Simulation summary

Compound  Symmetry  Functional  Result
Sc2SbTe  P63/mmc, #194  r²SCAN+rVV10  ρλ along the worst axis 42.2 ×10⁻¹⁶ Ω m²
Rb3Ce3TiTe8  R-3m  r²SCAN+rVV10  formation enthalpy -1.42 eV atom⁻¹